DFT results

kesterite Ag2ZnSiS4 (+1.6% [110] uniaxial strain) was studied in PET-OMat-S (machine-learned potential) (remark: without LO-TO splitting), where its ω_max(Γ) equals 471 cm^-1.
Within DFT-PBEsol, TaTiMo2Si4 (Pm, monoclinic) (remark: without LO-TO splitting) is found to have an ω_max(Γ) of 457 cm^-1.
Within PET-OMAD-S (machine-learned potential), ZnHgSeTe (P3m1, trigonal) ((001) in-plane biaxial strain of -1.5%) (remark: without LO-TO splitting) is found to have an ω_max(Γ) of 216 cm^-1.
LiFe2Si (Fm-3m, cubic) was studied in MACE-MPA-0 (machine-learned potential) (remark: without LO-TO splitting), where its ω_max(Γ) equals 403 cm^-1.
Ta3TiV2C6 (P3m1, trigonal) was studied in DFT-PBEsol (remark: without LO-TO splitting), where its ω_max(Γ) equals 711 cm^-1.
InGa2Al (P4/mmm, tetragonal) was studied in DFT-HSE06 (remark: doubtful: it relaxed to a cell whose proportions differ from the given one's by over 8%; without LO-TO splitting), where its ω_max(Γ) equals 179 cm^-1.
Ba2CuAu (P63/mmc, hexagonal) (+0.75% [1-100] uniaxial strain) was studied in CHGNet 0.3.0 (machine-learned potential) (remark: without LO-TO splitting), where its ω_max(Γ) equals 113 cm^-1.
Within DFT-HSE06, ScCo2In (Fm-3m, cubic) (remark: without LO-TO splitting) is found to have an ω_max(Γ) of 272 cm^-1.
Within HSE12, Ti2S (P63/mmc, hexagonal) (same cell size and shape as Hf2S) (remark: without LO-TO splitting) is found to have an ω_max(Γ) of 221 cm^-1.
In6As5N (P31m, trigonal) (ε_biax = +1% in the (10-10) plane, all other strains zero) was studied in CHGNet 0.3.0+D3(BJ) (machine-learned potential) (remark: without LO-TO splitting), where its ω_max(Γ) equals 331 cm^-1.
Mg3GaC (Pm-3m, cubic) was studied in DFT-PBEsol (remark: without LO-TO splitting), where its ω_max(Γ) equals 563 cm^-1.
Within vdW-DF3-opt2, GaB2P3 (P3m1) (remark: without LO-TO splitting) is found to have an ω_max(Γ) of 748 cm^-1.
TaZr2S6 (P-3m1, trigonal) was studied in rVV10 (remark: without LO-TO splitting), where its ω_max(Γ) equals 349 cm^-1.
Within SevenNet-l3i5+D3(BJ) (machine-learned potential), CsNaO (P4/nmm) (remark: without LO-TO splitting) is found to have an ω_max(Γ) of 319 cm^-1.
Within CHGNet 0.3.0 (machine-learned potential), HgIn4Sb4S (R3m, rhombohedral) (remark: without LO-TO splitting) is found to have an ω_max(Γ) of 212 cm^-1.
Within DFT-PBEsol, CoPd2Si6 (P-3m1, trigonal) (remark: without LO-TO splitting) is found to have an ω_max(Γ) of 386 cm^-1.